Formula  Space group  Method  Heat of formation [eV atom⁻¹]
Cu6HfTaTe7I  No. 160  r²SCAN+rVV10  -0.35
MgTiV2O8  P-1  r²SCAN+U  -2.69
LiGa2Al4SnAs7  R3m  DFT-r2SCAN  -0.52
AgAuBr2  C2/m  HSEsol  -0.25
Hf2TiO6  No. 136  DFT-r2SCAN  -3.59
CaPbCu2SnTe4  No. 1  r²SCAN+rVV10  -0.57
Cu4Ge  No. 87  DFT-r2SCAN  0.02
Sr3Au2Al2O5  No. 199  DFT-r2SCAN  -2.56